Calculated properties

According to PBE0-D3(BJ)/SMD//B3LYP-D4, the solution-phase reaction H2O + Ge(SiH3)(OSiH3)3 → Ge(OH)(OSiH3)3 + SiH4 (solvent: water) (1 molar in pure water, molecules treated as undissociated, explicit solvent omitted) (remark: checked against only a few measurements) has a G(products) − G(reactants) at 25 °C of -9.8 kJ/mol.

According to r2SCAN-D4/SMD//B3LYP-D4, the solution-phase reaction CH3C(O)OOH + Si(GeH3)(SiH3)2(SiH2OH) → CH3COOH + Si(GeH3)(SiH3)2(OSiH2OH) (solvent: water) (1 molar in pure water, molecules treated as undissociated, explicit solvent omitted) (remark: checked against only a few measurements) has a G(products) − G(reactants) at 25 °C of -480.0 kJ/mol.

According to PBE0-D3(BJ)/SMD//B3LYP-D4, the aqueous reaction NH3 + Si(OH)(OSiH3)3 → Si(OH)(NH2)(OSiH3)2 + SiH3(OH) (undissociated molecules at 1 mol/L in pure water, no explicit solvent) (remark: checked against only a few measurements) has a G(products) − G(reactants) at 25 °C of 48.5 kJ/mol.

According to ωB97M-V/SMD//B3LYP-D4, the aqueous reaction CH3C(O)OOH + SiH(OH)(GeH3)(SiH3) → CH3COOH + Si(OH)2(GeH3)(SiH3) (undissociated molecules at 1 mol/L in pure water, no explicit solvent) (remark: checked against only a few measurements) has a G(products) − G(reactants) at 25 °C of -436.4 kJ/mol and an electronic reaction energy of -444.1 kJ/mol.

According to ωB97M-V/C-PCM//B3LYP-D4, the solution-phase reaction HF + Ge(OH)(GeH3)(SiH3)2 → GeF(OH)(GeH3)(SiH3) + SiH4 (solvent: water) (1 molar in pure water, molecules treated as undissociated, explicit solvent omitted) (remark: checked against only a few measurements) has a G(products) − G(reactants) at 25 °C of -57.6 kJ/mol.

According to PBE0-D3(BJ)/SMD//B3LYP-D4, the aqueous reaction SiF3(Si(SiH3)3) + H2O2 → SiF3(OSi(SiH3)3) + H2O (1 molar in pure water, molecules treated as undissociated, explicit solvent omitted) (remark: checked against only a few measurements) has a G(products) − G(reactants) at 25 °C of -474.6 kJ/mol.

According to LC-ωPBE-D3(BJ)/SMD//B3LYP-D4, the solution-phase reaction HOCl + Ge(OH)2(GeH3)2 → HCl + Ge(OH)2(GeH3)(OGeH3) (solvent: water) (1 molar in pure water, molecules treated as undissociated, explicit solvent omitted) (remark: checked against only a few measurements) has a G(products) − G(reactants) at 25 °C of -296.2 kJ/mol.

According to PBE0-D3(BJ)/SMD//B3LYP-D4, the solution-phase reaction SiH(OH)(CH3)(SiH3) + H2O2 → Si(OH)2(CH3)(SiH3) + H2O (solvent: water) (1 molar in pure water, molecules treated as undissociated, explicit solvent omitted) (remark: checked against only a few measurements) has a G(products) − G(reactants) at 25 °C of -434.5 kJ/mol.

According to LC-ωPBE-D3(BJ)/SMD//B3LYP-D4, HBr + Hf(OH)3(OHf(OH)3) → HfBr(OH)3 + Hf(OH)4 (in water) (1 molar in pure water, molecules treated as undissociated, explicit solvent omitted) (remark: checked against only a few measurements) has a G(products) − G(reactants) at 25 °C of -34.2 kJ/mol.

According to DLPNO-CCSD(T)/CBS//B3LYP-D4 plus ωB97M-V/SMD solvation, the aqueous reaction Si(OH)2(OSiH3)(C(CH3)3) + H2O → Si(OH)3(C(CH3)3) + SiH3(OH) (undissociated molecules at 1 mol/L in pure water, no explicit solvent) (remark: checked against only a few measurements) has a G(products) − G(reactants) at 25 °C of 7.7 kJ/mol.

At the r2SCAN-D4/SMD//B3LYP-D4 level, the aqueous reaction H3PO4 + SiH2(GeH3)2 → P(O)(OH)2(OSiH2GeH3) + GeH4 (undissociated molecules at 1 mol/L in pure water, no explicit solvent) (remark: checked against only a few measurements) shows a G(products) − G(reactants) at 25 °C of -48.4 kJ/mol.

According to ωB97M-V/C-PCM//B3LYP-D4, the solution-phase reaction Br2 + Ga(OH)2(AsH2)(H2O) → AsH2Br + GaBr(OH)2(H2O) (solvent: water) (1 molar in pure water, molecules treated as undissociated, explicit solvent omitted) (remark: checked against only a few measurements) has a G(products) − G(reactants) at 25 °C of -210.1 kJ/mol.

According to LC-ωPBE-D3(BJ)/SMD//B3LYP-D4, the aqueous reaction HF + H6O5Si3 (SMILES O[Si]1(O)O[SiH2]O[SiH2]O1) → SiF(OH)2(OSiH2OSiH2OH) (undissociated molecules at 1 mol/L in pure water, no explicit solvent) (remark: checked against only a few measurements; the continuum hydrates HF too weakly) has a G(products) − G(reactants) at 25 °C of -17.2 kJ/mol.

At the DLPNO-CCSD(T)/CBS//B3LYP-D4 plus ωB97M-V/SMD solvation level, the solution-phase reaction CH3C(O)OOH + GeH2(OH)(SiH3) → CH3COOH + GeH(OH)2(SiH3) (solvent: water) (1 molar in pure water, molecules treated as undissociated, explicit solvent omitted) (remark: checked against only a few measurements) shows a G(products) − G(reactants) at 25 °C of -386.1 kJ/mol.

According to PBE0-D3(BJ)/SMD//B3LYP-D4, the aqueous reaction H3PO4 + Ga(OH)2(NHGa(OH)2(H2O))(H2O) → P(O)(OH)2(OGa(OH)2(H2O)) + Ga(OH)2(NH2)(H2O) (undissociated molecules at 1 mol/L in pure water, no explicit solvent) (remark: checked against only a few measurements) has a G(products) − G(reactants) at 25 °C of -45.5 kJ/mol.

At the PBE0-D3(BJ)/SMD//B3LYP-D4 level, the solution-phase reaction HF + GeH2(GeH3)2 → GeH2F(GeH3) + GeH4 (solvent: water) (1 molar in pure water, molecules treated as undissociated, explicit solvent omitted) (remark: checked against only a few measurements; the continuum hydrates HF too weakly) shows a G(products) − G(reactants) at 25 °C of -11.1 kJ/mol.

According to ωB97M-V/C-PCM//B3LYP-D4, the solution-phase reaction Br2 + In(OH)2(NH2)(H2O) → NH2Br + InBr(OH)2(H2O) (solvent: water) (1 molar in pure water, molecules treated as undissociated, explicit solvent omitted) (remark: checked against only a few measurements) has a G(products) − G(reactants) at 25 °C of -21.8 kJ/mol.

At the LC-ωPBE-D3(BJ)/SMD//B3LYP-D4 level, the aqueous reaction H2O2 + Si(OH)(GeH3)(SiH3)2 → H2O + Si(OH)(GeH3)(SiH3)(OSiH3) (undissociated molecules at 1 mol/L in pure water, no explicit solvent) (remark: checked against only a few measurements) shows a G(products) − G(reactants) at 25 °C of -507.4 kJ/mol.

According to ωB97M-V/SMD//B3LYP-D4, the solution-phase reaction NH2OH + SiF(NH2)2(NHSiH3) → SiF(NH2)2(ONH2) + SiH3(NH2) (solvent: water) (1 molar in pure water, molecules treated as undissociated, explicit solvent omitted) (remark: checked against only a few measurements) has a G(products) − G(reactants) at 25 °C of -25.5 kJ/mol and an electronic reaction energy of -21.8 kJ/mol.

According to r2SCAN-D4/SMD//B3LYP-D4, the aqueous reaction HF + Si(NH2)3(CH2SiH3) → SiH3(CH3) + SiF(NH2)3 (undissociated molecules at 1 mol/L in pure water, no explicit solvent) (remark: checked against only a few measurements; the continuum hydrates HF too weakly) has a G(products) − G(reactants) at 25 °C of -152.6 kJ/mol.

At the DLPNO-CCSD(T)/CBS//B3LYP-D4 plus ωB97M-V/SMD solvation level, the solution-phase reaction H2O2 + SiH(OH)(GeH3)2 → H2O + Si(OH)2(GeH3)2 (solvent: water) (1 molar in pure water, molecules treated as undissociated, explicit solvent omitted) (remark: checked against only a few measurements) shows a G(products) − G(reactants) at 25 °C of -444.0 kJ/mol.

At the ωB97M-V/C-PCM//B3LYP-D4 level, the aqueous reaction HF + H12N4O2Si4 (SMILES O[Si]1(O)N[SiH2]N[SiH2]N[SiH2]N1) → SiF(OH)2(NHSiH2NHSiH2NHSiH2NH2) (1 molar in pure water, molecules treated as undissociated, explicit solvent omitted) (remark: checked against only a few measurements) shows a G(products) − G(reactants) at 25 °C of -56.4 kJ/mol.

At the ωB97M-V/SMD//B3LYP-D4 level, the solution-phase reaction CH3C(O)OOH + SiH(SiH3)2(OSiH3) → CH3COOH + SiH(SiH3)(OSiH3)2 (solvent: water) (1 molar in pure water, molecules treated as undissociated, explicit solvent omitted) (remark: checked against only a few measurements) shows a G(products) − G(reactants) at 25 °C of -531.5 kJ/mol and an electronic reaction energy of -538.3 kJ/mol.

At the r2SCAN-D4/SMD//B3LYP-D4 level, the aqueous reaction H3PO4 + Nb(O)(OH)2(NHNb(O)(OH)2) → P(O)(OH)2(ONb(O)(OH)2) + Nb(O)(OH)2(NH2) (1 molar in pure water, molecules treated as undissociated, explicit solvent omitted) (remark: checked against only a few measurements) shows a G(products) − G(reactants) at 25 °C of -67.3 kJ/mol.